Relaxed structures from a DFT study of C on Hf's site near the interface of amorphous HfO2 on amorphous SiO2

They can include metastable forms and reference structures, such as a clean host or a free molecule. Learned potentials proposed many of the starting structures, and made any amorphous part.

A periodic cell (CHf79O300Si70, charge -1, net moment 1 μB), relaxed in HSE06:
450
Lattice="11 11 0 -11 11 0 0 0 24.3671" pbc="T T T"
O -3.989 14.61 0.011
O 7.143 14.693 0.028
Hf -2.922 7.346 0.154
Hf -7.581 10.808 0.22
Si -2.944 13.371 0.156
Si 8.123 13.404 0.164
Hf -3.241 18.422 0.184
O 1.896 13.889 0.273
O 0.84 8.982 0.478
O 1.293 3.327 0.605
O 4.48 12.723 0.732
Hf -6.629 7.575 0.844
O 1.004 19.807 0.827
O 7.159 12.287 0.892
Hf 4.143 7.467 1.028
O -3.795 12.233 0.992
O -1.647 13.892 1.035
O -1.606 2.801 1.108
Hf -0.36 4.644 1.204
O -4.739 8.03 1.191
O 6.036 8.015 1.228
Hf -0.71 15.859 1.189
O -2.018 8.61 1.45
Hf 0.272 10.632 1.435
O -9.201 11.389 1.375
O -2.271 5.797 1.504
Hf -3.553 10.066 1.526
Hf 7.328 10.21 1.535
O -2.43 16.871 1.511
O -2.203 19.678 1.461
Hf -0.025 21.616 1.575
O 2.24 11.274 1.651
O -7.381 9.351 1.784
O -6.858 11.941 1.842
O -1.728 11.092 1.952
O 9.061 11.15 2.051
Hf -8.53 13.248 2.057
Hf 2.452 13.29 2.119
O 0.572 16.971 2.222
O 0.625 5.887 2.367
O 3.179 8.808 2.436
O 3.415 17.742 2.396
O 3.298 6.395 2.535
O 5.6 10.906 2.554
Hf 5.667 13.023 2.6
O -6.737 14.352 2.593
O 4.228 14.477 2.575
O 0.3 12.494 2.814
Hf -5.229 12.909 2.756
O -5.086 10.785 2.93
O 0.111 1.284 3.008
O 0.29 9.123 2.964
Hf -1.672 12.866 3.03
O -3.548 14.027 2.982
O 7.353 14.075 2.962
Hf 3.611 10.641 3.111
Hf 1.543 18.706 3.107
O 0.08 20.217 3.053
Hf -1.784 1.938 3.163
Hf -3.084 5.025 3.24
O -1.191 15.216 3.214
O -1.195 4.114 3.274
O 1.551 14.614 3.342
O 1.518 3.446 3.393
Hf 1.716 7.646 3.401
Hf -1.538 8.306 3.401
O -3.35 9.177 3.373
O 7.404 9.36 3.406
Hf -7.244 10.474 3.446
Hf -3.135 15.958 3.384
Hf -1.795 19.423 3.467
O -5.007 5.571 3.643
Hf 3.998 16.207 3.707
O -5.02 16.565 3.677
Hf 4.039 5.049 3.783
O -8.363 12.084 3.889
O 2.72 12.233 4.033
O -8.268 8.82 4.334
O -2.77 11.611 4.295
O 8.08 11.693 4.349
Hf 0.405 16.077 4.29
O -0.143 18.165 4.346
Hf 0.398 4.965 4.37
O -2.653 6.704 4.377
O -0.126 7.048 4.434
O -2.718 17.795 4.363
O 2.179 17.085 4.534
O 5.457 12.492 4.617
O 2.191 5.914 4.723
O -5.549 12.671 4.681
Hf -4.329 10.122 4.846
Hf 6.394 10.359 4.846
O 4.38 10.037 4.891
Hf 1.141 1.929 4.966
Hf 1.172 13.062 4.958
O 2.142 8.658 5.108
O -0.985 13.376 5.08
O -1.012 2.302 5.175
O -6.333 10.18 5.184
O -1.519 9.106 5.313
O 3.894 14.889 5.295
O -4.87 8.197 5.437
O -7.103 14.854 5.414
O -3.331 15.5 5.445
O -1.692 20.16 5.356
O -3.354 4.438 5.462
O 6.082 8.317 5.489
O 0.299 11.242 5.459
O 4.471 17.308 5.549
O 4.479 6.328 5.589
Hf -4.451 6.249 5.695
O -10.723 11.162 5.696
Hf -4.461 17.41 5.715
O 1.274 3.799 5.843
O 1.269 14.961 5.775
Hf 9.16 11.294 6.035
Hf -1.732 11.358 6.008
O -0.824 16.344 5.983
O -0.812 5.255 6.074
Hf -6.907 8.384 6.104
Hf 4.033 8.391 6.147
Hf -1.198 7.259 6.215
Hf -1.162 18.335 6.2
Hf 4.387 13.152 6.26
Hf -6.529 13.157 6.369
Hf -1.866 14.627 6.539
Hf -1.922 3.583 6.58
Hf 2.744 5.128 6.645
O 7.233 10.657 6.631
O -8.559 12.585 6.624
O 2.389 12.71 6.63
Hf 2.753 16.121 6.619
Hf 0.972 9.815 6.661
O -3.63 10.648 6.657
O -2.964 6.79 7.082
O -2.568 12.835 7.102
O 8.345 12.801 7.133
O -2.935 17.852 7.082
O 0.463 19.067 7.111
O 0.41 7.918 7.228
O -8.235 9.692 7.347
Hf 0.813 21.105 7.256
O 2.81 9.649 7.364
O 4.853 11.497 7.436
O 3.153 18.017 7.426
O 3.192 6.962 7.543
O -6.06 11.514 7.527
O 5.852 13.834 7.541
O -1.079 10.221 7.593
O -5.052 13.844 7.605
O 9.784 10.35 7.758
O -5.921 8.719 7.858
O 5.064 8.729 7.893
O 3.403 14.707 7.941
O -0.001 3.018 8.043
O 3.443 3.638 7.978
O 0.028 14.047 7.96
O 1.232 16.555 8
O 1.273 5.464 8.086
O -5.174 5.754 8.057
O -5.152 16.756 8.079
Hf -4.163 11.944 8.208
Hf 6.721 11.983 8.192
O 1.026 11.167 8.27
O -2.159 15.264 8.429
Hf 1.839 2.235 8.494
O -2.211 4.205 8.497
Hf 1.685 13.008 8.583
O -10.119 11.463 8.726
Hf 1.677 7.396 8.843
Hf 1.686 18.442 8.766
Hf -6.948 10.325 8.934
Hf 3.998 10.306 8.935
Hf -3.197 17.016 8.944
Hf -3.218 5.993 8.951
Hf -5.853 14.975 9.242
Hf 5.079 14.983 9.184
Hf -0.141 15.635 9.197
Hf -0.179 4.6 9.257
O -1.237 6.439 9.339
Hf 4.897 7.34 9.311
Hf -6.075 7.364 9.322
O -1.203 17.479 9.273
Hf -0.673 10.656 9.474
O -7.656 12.243 9.492
O 3.346 12.235 9.492
O -4.864 10.407 9.559
O 6.076 10.447 9.557
O -2.507 12.066 9.597
O 8.41 12.113 9.618
O 0.426 19.95 9.556
O -7.783 8.48 9.657
O 3.194 8.476 9.692
O 0.464 8.894 9.706
Hf 10.066 10.819 9.73
O -4.049 7.566 9.811
O 6.934 7.575 9.797
O 3.827 16.78 9.909
O 3.829 5.755 9.958
O -5.005 13.161 10.045
O 5.964 13.185 10.001
O -4.143 4.6 10.174
O -4.077 15.574 10.161
O 1.399 3.514 10.288
O 1.431 14.62 10.254
O 0.283 12.163 10.406
O 1.084 6.26 10.544
Hf -2.986 13.835 10.528
Hf 7.978 13.902 10.542
O 1.104 17.31 10.478
O -1.885 9.277 10.583
O 9.057 9.255 10.616
O -1.135 14.651 10.841
O -1.156 3.677 10.9
Hf -0.6 7.649 10.95
Hf 7.045 9.342 10.946
Hf -0.577 18.681 10.873
Hf -3.877 9.346 10.95
O -6.984 14.602 11.004
O 4.012 14.62 10.987
O -0.21 0.89 11.172
O -7.074 10.566 11.245
O -5.838 8.327 11.288
O 5.146 8.32 11.277
O 3.9 10.564 11.278
Hf 2.618 5.035 11.45
Hf -6.776 12.64 11.382
Hf 4.245 12.647 11.36
Hf 2.623 16.07 11.389
Hf 0.336 13.592 11.766
Hf 0.283 2.599 11.89
O -1.981 17.617 11.905
O -1.994 6.641 12.026
O 7.347 10.863 12.13
Si -6.789 9.294 12.193
Si 4.204 9.278 12.2
O -3.65 10.843 12.169
O -8.611 12.863 12.34
O 2.417 12.867 12.298
O -3.07 13.361 12.395
O 7.863 13.411 12.404
O 0.344 8.015 12.614
O 0.357 18.949 12.56
O 1.027 4.357 12.945
O 5.462 12.54 12.896
O -5.521 12.563 12.887
O 0.982 15.262 12.948
O 3.51 5.859 13.017
O -3.717 8.224 13.017
O 7.289 8.191 12.951
O 2.988 8.623 13.039
O -8.054 8.7 13.006
Si -3.965 12.16 13.03
Si 7.027 12.161 13.018
O 3.467 16.897 12.987
Si -2.582 18.042 13.313
Si -2.578 7.107 13.428
O 5.241 9.718 13.404
O -5.792 9.753 13.418
O 0.283 12.688 13.555
O 0.344 1.935 13.783
Si -9.144 12.417 13.836
Si 1.844 12.355 13.753
O -9.081 10.841 13.984
O 2.078 10.804 13.952
Si 6.202 8.648 14.124
Si 0.069 18.614 14.097
Si 0.074 7.676 14.153
Si -4.84 8.687 14.151
O -3.282 16.861 14.157
O -1.354 4.176 14.255
O -3.253 5.934 14.301
O -1.374 15.16 14.325
Si 4.314 17.056 14.342
O -1.531 18.788 14.303
Si 0.241 4.598 14.382
Si 4.355 6.028 14.371
O -5.66 7.329 14.392
O 5.401 7.287 14.394
O -1.52 7.887 14.388
Si -8.697 9.349 14.36
Si 2.385 9.309 14.392
Si 0.223 15.557 14.389
O 7.514 11.879 14.537
O 0.41 6.179 14.603
O -3.517 11.907 14.563
O -5.915 15.598 14.627
O 5.092 15.646 14.563
O 0.442 17.134 14.58
O -8.173 13.115 14.899
O 2.688 13.147 14.861
O 0.991 19.621 14.942
O 1.047 8.647 14.99
Si -2.567 4.757 15.182
Si -2.605 15.798 15.181
O -3.971 9.396 15.318
O 7.095 9.351 15.275
O -7.627 9.348 15.565
O 3.47 9.302 15.59
O -3.778 3.813 15.742
Si 7.672 10.831 15.729
O 3.46 17.284 15.719
O 0.756 3.933 15.757
O 3.526 6.315 15.751
Si -3.334 10.859 15.754
O -3.769 14.83 15.79
O 0.703 14.869 15.766
Si 5.601 14.925 15.923
Si -5.387 14.912 15.999
O 4.911 13.475 16.172
O -1.797 10.89 16.295
O 9.185 10.901 16.34
Si 3.371 13.007 16.316
O -6.06 13.466 16.313
Si -7.609 13.004 16.403
O -1.927 16.566 16.433
O -1.781 5.342 16.464
O 0.275 1.51 16.803
O 0.305 12.444 16.816
O 3.118 11.524 16.868
O -4.188 11.327 17.034
O 6.738 11.266 16.961
O -7.932 11.535 16.968
Si 0.892 3.011 17.063
Si -7.663 9.959 17.055
Si 3.367 9.957 17.063
Si 0.899 13.953 17.075
Si 4.252 6.236 17.205
O -5.907 15.841 17.239
O 5.059 15.822 17.181
Si 4.189 17.202 17.17
O 2.5 13.931 17.323
O 2.486 2.956 17.351
O -5.714 7.363 17.41
O 5.387 7.361 17.475
Si -0.966 11.659 17.465
Si 10.019 11.723 17.47
O -6.238 9.848 17.713
O 2.328 9.099 17.95
O 4.719 9.867 17.878
Si -2.064 5.726 17.998
O -3.397 6.567 18.047
O -8.642 9.08 17.992
Si -2.044 16.777 18.022
O -1.854 1.878 18.231
Si -4.838 10.405 18.166
Si 6.159 10.431 18.192
O -1.817 12.82 18.242
O 3.127 6.526 18.326
O 3.09 17.484 18.326
O 0.147 3.561 18.397
O 0.184 14.49 18.429
O -3.319 17.628 18.399
Si -4.538 7.555 18.499
O -3.97 9.067 18.45
O -0.853 6.588 18.583
O 7.022 9.114 18.568
O -0.534 10.607 18.621
O -0.746 17.566 18.558
Si 6.463 7.593 18.661
O 10.494 10.734 18.666
O -2.253 15.357 18.745
O -2.303 4.385 18.858
Si 2.577 7.901 19.022
Si -1.277 14.124 19.047
Si -1.284 3.162 19.054
Si 2.627 18.875 19.054
O 6.076 11.428 19.435
O -5.053 11.286 19.483
O 1.215 7.569 19.738
O 1.275 18.581 19.835
Si -0.291 18.287 19.924
O -4.998 7.172 20.003
Si -0.322 7.244 19.951
O 5.883 7.246 20.133
Si -1.09 10.234 20.107
Si 9.974 10.295 20.141
O -7.282 8.386 20.151
O 3.587 8.409 20.182
O -2.61 10.739 20.244
O -1.056 19.69 20.185
O -1.082 8.633 20.278
O 8.488 10.851 20.412
Si -3.95 11.525 20.618
Si 7.112 11.647 20.626
O -1.183 2.897 20.661
O -1.272 13.914 20.664
O -3.721 13.102 20.754
O 7.342 13.221 20.782
Si -6.171 7.596 21.032
Si 4.661 7.655 21.117
O -0.474 6.196 21.171
O -0.271 11.006 21.25
O -0.597 17.312 21.178
O -0.073 21.909 21.3
Si -2.482 2.923 21.632
Si -2.585 13.851 21.616
O 4.082 17.294 21.613
O 3.971 6.361 21.784
O -2.997 4.394 22.024
O -4.537 10.981 21.997
O 6.398 11.138 21.966
O -3.17 15.304 21.994
O -5.497 8.526 22.191
O 5.268 8.732 22.191
O 1.357 12.771 22.241
Si 0.658 11.304 22.537
O 2.842 15.052 22.493
O 1.729 10.074 22.584
O -5.808 15.205 22.569
O 5.373 15.221 22.567
O 1.014 1.89 22.679
O 2.597 4.137 22.733
Si -0.258 6.595 22.738
Si -0.511 17.739 22.739
O 1.128 7.436 22.78
Si -10.551 11.361 22.755
Si 4.044 16.141 22.752
O 0.829 18.7 22.788
Si 3.895 5.147 22.879
Si 5.917 9.986 22.931
Si -4.774 9.753 22.979
O -2.394 13.036 23.023
O 8.694 13.088 23.028
Si -4.176 4.653 23.113
O -9.244 10.331 23.092
O 3.686 12.503 23.07
Si 2.367 13.648 23.126
Si -4.332 15.573 23.099
O -1.518 7.46 23.192
O -1.793 18.56 23.213
Si 2.012 2.856 23.537
O -4.195 6.173 23.541
Si 1.726 8.746 23.54
O -4.274 17.097 23.541
O -0.222 5.315 23.747
O -0.35 16.46 23.729
Si 1.605 19.737 23.704
O -7.789 8.582 23.815
O -3.437 9.356 23.803
O 7.12 9.517 23.905
O 3.246 8.449 23.977
O 4.9 10.865 23.971
O 10.506 11.05 23.999
O -0.047 11.401 23.974
C 4.371 12.053 24.047
O -7.829 12.884 24.132
O -5.701 10.344 24.164
O 4.008 16.879 24.178
O 3.975 5.76 24.354

A periodic cell (CHf79O300Si70, charge -2), relaxed in HSE06:
450
Lattice="11 11 0 -11 11 0 0 0 24.3671" pbc="T T T"
O -3.923 14.534 0.018
O 5.184 9.796 0.111
O 7.064 14.399 0.14
Hf -2.975 18.262 0.101
Hf -2.963 7.25 0.189
Hf -7.499 10.82 0.197
Si 8.145 13.174 0.222
Si -2.851 13.32 0.17
O 0.824 8.891 0.357
C 3.804 12.984 0.5
O 1.322 14.198 0.469
O 1.339 3.266 0.563
O 4.977 12.641 0.715
O 0.989 19.818 0.694
Hf 4.243 7.59 0.775
Hf -6.611 7.611 0.925
O -3.675 12.175 1.028
O -1.548 2.678 1.079
Hf -0.344 4.576 1.134
O 7.437 11.973 1.1
O -1.555 13.801 1.055
Hf -0.338 15.663 1.119
O -4.706 8.059 1.214
O 6.22 7.782 1.272
O -2.226 5.69 1.439
O -1.982 8.542 1.432
Hf 6.887 9.793 1.41
Hf 0.312 10.496 1.35
O -9.074 11.358 1.375
O -2.208 16.68 1.369
Hf -3.526 10.033 1.505
O -2.26 19.591 1.468
Hf 0.111 21.59 1.524
O -7.367 9.34 1.832
O -6.793 11.967 1.829
O 2.116 11.276 1.865
O 3.174 8.813 2.105
O -1.572 11.053 2.062
Hf -8.522 13.239 2.077
Hf 2.363 13.361 2.227
O 0.643 17.014 2.225
O 0.668 5.866 2.261
O 3.449 6.428 2.362
O 9.39 10.84 2.504
O 3.487 17.742 2.498
O -6.67 14.364 2.555
O 5.324 10.852 2.745
Hf 5.826 12.919 2.688
O 4.364 14.269 2.705
Hf -5.169 12.941 2.752
O 0.311 1.457 2.899
O 0.371 9.087 2.899
O -5.049 10.793 2.939
O 7.49 13.991 2.932
O -3.462 14.057 2.964
O 0.298 20.213 3.024
Hf -1.704 1.799 3.114
Hf 1.813 7.544 3.143
O 0.392 12.83 3.07
Hf -1.646 12.885 3.067
O -1.106 4.101 3.216
Hf -3.031 4.954 3.2
O 1.997 15.066 3.192
O -1.065 15.179 3.221
Hf -2.988 16.034 3.187
Hf 1.638 18.698 3.18
O -3.321 9.178 3.332
O 1.665 3.535 3.389
Hf -1.484 8.359 3.401
O 7.318 9.408 3.367
Hf 3.355 10.352 3.376
Hf -1.721 19.736 3.389
Hf -7.178 10.506 3.461
O -4.98 5.465 3.591
O -4.919 16.552 3.571
Hf 4.11 5.089 3.681
Hf 3.933 16.068 3.697
O -8.294 12.109 3.918
O 2.799 12.318 4.062
O -2.665 17.894 4.217
Hf 0.432 5.011 4.293
O -2.611 6.698 4.272
O -2.765 11.629 4.316
Hf 0.457 16.128 4.263
O -0.098 18.214 4.339
O -0.055 7.096 4.389
O -8.186 8.848 4.394
O 8.044 11.729 4.388
O 2.259 5.963 4.599
O 2.598 8.731 4.595
O 5.593 12.566 4.716
O -5.52 12.72 4.665
O 2.198 17.146 4.696
Hf -4.272 10.11 4.836
Hf 1.17 1.979 4.928
Hf 6.391 10.423 4.852
O -0.994 2.281 5.127
Hf 1.142 12.939 5.101
O -6.266 10.204 5.201
O 4.393 10.277 5.162
O -0.999 13.302 5.191
O -1.629 9.121 5.334
O -3.301 4.429 5.396
O -4.837 8.196 5.4
O 6.054 8.395 5.438
O -7.074 14.899 5.358
O 3.931 14.894 5.401
O -3.275 15.564 5.361
O -1.695 20.23 5.378
O 4.567 6.353 5.516
O 4.516 17.303 5.535
Hf -4.382 17.477 5.477
Hf -4.422 6.243 5.555
O -10.709 11.196 5.644
O 0.319 11.164 5.725
O 1.293 14.877 5.672
O 1.284 3.857 5.795
O -0.784 5.28 5.994
O -0.777 16.359 5.954
Hf -6.866 8.385 6.082
Hf 4.07 8.434 6.129
Hf 9.148 11.339 6.05
Hf -1.793 11.407 6.081
Hf -1.164 18.362 6.11
Hf -1.166 7.273 6.17
Hf 4.44 13.109 6.253
Hf -6.529 13.207 6.329
Hf -1.877 3.601 6.531
Hf -1.897 14.688 6.492
Hf 2.763 5.152 6.562
O -8.556 12.634 6.601
Hf 2.767 16.169 6.607
O -3.671 10.703 6.673
O 7.237 10.697 6.676
O 2.432 12.651 6.704
O -2.96 6.759 7.01
O -2.959 17.843 6.992
O -2.634 12.909 7.135
O 0.438 19.091 7.103
O 0.426 8.004 7.161
O 8.363 12.851 7.157
Hf 0.823 21.131 7.189
O -8.234 9.699 7.32
Hf 0.772 10.032 7.296
O 3.138 7.015 7.406
O 2.721 9.699 7.431
O 4.862 11.534 7.547
O -6.093 11.572 7.528
O 3.201 18.02 7.46
O -5.084 13.901 7.6
O 5.839 13.852 7.585
O -1.221 10.391 7.79
O 9.815 10.393 7.76
O 3.43 3.687 7.943
O 5.044 8.746 7.927
O -5.916 8.761 7.856
O 0.019 3.04 8.006
O 1.268 5.491 8.03
O 0.076 14.086 7.99
O 3.357 14.741 8.021
O 1.229 16.569 7.977
O -5.205 5.75 8.124
O 5.787 5.787 8.193
Hf -4.218 12.012 8.22
Hf 6.748 11.999 8.232
O -2.17 4.278 8.418
O -2.142 15.324 8.393
Hf 1.847 2.257 8.474
Hf 1.846 13.247 8.569
O -10.076 11.461 8.689
O 0.881 11.459 8.737
Hf 1.666 18.463 8.748
Hf 1.696 7.396 8.788
Hf -3.226 6.012 8.904
Hf -6.969 10.344 8.914
Hf -3.222 17.05 8.884
Hf 4.013 10.324 8.978
Hf -0.184 4.634 9.217
Hf -5.88 15.028 9.231
Hf 5.097 15 9.228
Hf -0.165 15.667 9.212
O -1.239 6.485 9.288
Hf -6.097 7.371 9.293
O -1.229 17.512 9.284
Hf 4.917 7.372 9.363
O -7.656 12.28 9.497
O 3.345 12.266 9.549
O -7.808 8.505 9.641
O 0.421 8.939 9.563
O -4.889 10.449 9.567
O 6.095 10.452 9.603
O -2.562 12.142 9.637
O 0.415 19.951 9.592
O 3.184 8.468 9.701
Hf 10.114 10.804 9.726
O 8.42 12.113 9.657
O -4.064 7.597 9.778
O 6.959 7.609 9.813
Hf -0.908 10.835 9.761
O 3.758 5.805 9.93
O 3.816 16.805 9.962
O -5.019 13.21 10.054
O 5.961 13.203 10.065
O -4.094 4.593 10.166
O -4.066 15.613 10.16
O 1.391 3.547 10.271
O 1.388 14.574 10.31
O 1.082 17.293 10.45
O 1.056 6.272 10.493
Hf -3.013 13.909 10.594
Hf 7.962 13.879 10.611
O -1.934 9.277 10.652
O 9.076 9.285 10.667
O -1.17 3.684 10.869
Hf -0.591 7.676 10.886
O -1.156 14.718 10.866
Hf -0.594 18.671 10.891
Hf -3.949 9.347 10.962
Hf 7.067 9.364 10.987
O -6.993 14.648 11.004
O 3.986 14.643 11.032
O -0.159 0.911 11.138
O -7.079 10.594 11.249
O -0.202 11.955 11.177
O -5.867 8.339 11.279
O 5.145 8.343 11.319
O 3.895 10.581 11.301
Hf 2.59 5.062 11.431
Hf -6.784 12.674 11.372
Hf 4.196 12.674 11.415
Hf 2.61 16.103 11.433
Hf 0.28 2.629 11.865
O -2.009 6.659 11.936
Hf 0.276 13.665 11.916
O -2.02 17.64 11.918
Si -6.808 9.313 12.188
Si 4.193 9.303 12.235
O -3.665 10.876 12.155
O 7.326 10.875 12.202
O -8.614 12.906 12.332
O 2.364 12.884 12.368
O -3.132 13.424 12.45
O 7.844 13.412 12.478
O 0.359 7.926 12.578
O 0.373 18.829 12.582
O -5.553 12.56 12.903
O 5.426 12.559 12.936
O 1.024 4.354 12.96
O 3.495 5.877 12.997
O -3.74 8.215 12.997
O 7.28 8.221 12.994
O -8.086 8.724 12.979
Si -3.992 12.174 13.042
O 1.006 15.388 13.004
O 3.489 16.941 13.007
O 2.948 8.691 13.06
Si 6.983 12.169 13.087
Si -2.601 18.055 13.334
Si -2.591 7.085 13.35
O -5.793 9.74 13.415
O 5.212 9.739 13.452
O 0.321 1.946 13.758
Si -9.159 12.454 13.82
O 0.328 12.957 13.806
Si 1.829 12.409 13.856
O 1.882 10.829 13.987
O -9.064 10.88 13.962
Si 0.066 7.616 14.121
Si 0.056 18.604 14.132
O -1.364 4.157 14.233
O -3.266 5.898 14.204
Si -4.827 8.693 14.161
Si 6.175 8.659 14.155
O -3.288 16.858 14.168
Si 4.347 6.019 14.347
O -1.531 7.837 14.325
Si -8.727 9.377 14.33
O -1.543 18.799 14.314
Si 0.231 4.557 14.404
O 5.379 7.285 14.363
Si 2.298 9.352 14.403
O -1.347 15.181 14.37
Si 4.315 17.08 14.375
O -5.641 7.341 14.46
Si 0.252 15.587 14.468
O 0.407 6.139 14.632
O -3.521 11.913 14.569
O 7.402 11.896 14.627
O -5.924 15.585 14.602
O 5.073 15.658 14.597
O 0.427 17.164 14.726
O 2.821 13.054 14.934
O -8.225 13.17 14.902
O 0.947 19.685 14.916
O 0.995 8.61 14.975
Si -2.575 4.767 15.14
Si -2.612 15.798 15.196
O -3.924 9.413 15.3
O 7.031 9.359 15.333
O -7.649 9.333 15.521
O 3.369 9.377 15.611
O -3.776 3.848 15.749
O 3.534 6.303 15.734
Si -3.244 10.86 15.736
O 3.432 17.299 15.737
O 0.677 3.878 15.802
Si 7.579 10.839 15.812
O -3.781 14.813 15.774
O 0.76 14.898 15.837
Si -5.405 14.878 15.972
Si 5.611 14.959 15.957
O -1.678 10.908 16.199
O 4.99 13.494 16.249
O -6.094 13.435 16.289
O -1.796 5.383 16.412
O 9.103 10.906 16.378
Si -7.658 13.011 16.401
Si 3.467 12.99 16.407
O -1.956 16.574 16.45
O 0.415 12.428 16.838
O 0.206 1.463 16.9
O -7.99 11.528 16.924
Si -7.613 9.974 16.994
O 3.265 11.536 17.05
Si 0.823 2.97 17.125
Si 3.358 9.941 17.122
O 6.668 11.243 17.081
O -3.978 11.313 17.094
Si 0.978 13.948 17.116
Si 4.32 6.225 17.157
O -5.941 15.775 17.223
O 5.05 15.865 17.202
Si 4.124 17.206 17.203
O 5.572 7.243 17.3
O 2.427 2.927 17.381
Si -0.89 11.645 17.426
O 2.577 13.947 17.361
O -5.851 7.417 17.513
O -6.12 9.965 17.478
Si 9.908 11.712 17.537
Si -2.145 5.755 17.934
O -3.533 6.519 17.909
O 4.735 9.649 17.856
O -8.502 9.095 18.003
O 2.29 9.129 18.02
Si -1.977 16.753 18.046
Si -4.767 10.399 18.139
O -1.739 12.804 18.205
O 9.031 12.898 18.236
O 3.254 6.599 18.294
Si 6.117 10.317 18.267
O 3.007 17.447 18.355
O 0.069 3.526 18.459
O -1.007 6.701 18.524
Si -4.592 7.52 18.517
O -3.998 9.017 18.483
O 0.269 14.449 18.483
O -0.659 17.541 18.538
O -3.222 17.589 18.525
Si 6.508 7.515 18.595
O 7.063 9.038 18.552
O -0.515 10.572 18.581
O -2.167 15.319 18.742
O -2.362 4.428 18.819
O 10.284 10.707 18.75
Si 2.574 7.88 19.034
Si -1.402 3.171 19.075
Si -1.207 14.082 19.055
Si 2.669 18.886 19.07
O -5.046 11.245 19.469
O 1.203 7.363 19.61
O 5.928 11.179 19.595
O 1.28 18.739 19.818
Si -0.348 7.21 19.899
Si -0.246 18.277 19.914
O -4.957 7.094 20.038
O 5.76 7.135 19.962
Si -1.052 10.238 20.085
O -7.214 8.332 20.173
Si 9.821 10.214 20.23
O -2.598 10.673 20.207
O -1.117 19.604 20.233
O 3.505 8.358 20.269
O -0.959 8.65 20.313
O 8.325 10.684 20.603
Si -3.933 11.459 20.606
O -1.422 2.871 20.674
O -1.235 13.848 20.662
Si 6.904 11.417 20.848
O -3.684 13.028 20.763
O 7.124 13.005 20.933
O -0.592 6.101 21.053
Si -6.125 7.529 21.076
Si 4.63 7.501 21.061
O -0.402 17.223 21.132
O -0.276 11.1 21.197
O 10.82 10.868 21.328
O 3.951 6.156 21.624
Si -2.542 13.777 21.618
Si -2.686 2.781 21.69
O 4.111 17.246 21.67
O -4.526 10.897 21.976
O -3.116 15.227 21.992
O -3.25 4.224 22.133
O -5.438 8.443 22.244
O 5.382 8.383 22.181
O 6.168 10.899 22.177
O 1.215 12.894 22.378
O 1.678 10.122 22.526
Si 0.616 11.36 22.526
O 1.018 1.87 22.616
Si -0.393 6.514 22.624
O 0.877 7.511 22.551
O -5.744 15.112 22.583
O 2.64 4.074 22.713
Si -10.559 11.348 22.731
O 2.55 15.265 22.671
Si -0.237 17.61 22.698
O 1.105 18.568 22.726
Si 3.95 5.065 22.83
O 5.152 15.143 22.825
Si 3.899 16.177 22.876
Si -4.717 9.698 23.002
O -9.238 10.322 23.008
O 8.638 12.932 23.049
O -2.333 12.97 23.027
O -1.728 7.259 23.077
Si 5.972 9.579 23.079
Si -4.273 15.505 23.107
O -1.488 18.436 23.211
Si -4.345 4.449 23.322
Si 1.639 8.702 23.351
Si 2.013 13.895 23.355
Si 2.046 2.792 23.488
O -4.175 17.033 23.5
O 3.414 13.007 23.624
Si 1.692 19.74 23.63
O -0.205 5.279 23.675
O 3.118 8.227 23.657
O 7.423 9.182 23.727
O -0.1 16.321 23.666
O -4.297 5.946 23.848
O -7.697 8.683 23.838
O -3.369 9.305 23.799
O 10.541 11.109 24.026
O -0.105 11.35 23.957
O -7.784 12.802 24.016
O -5.587 10.326 24.221
O 4.076 5.779 24.251
O 3.865 16.979 24.261
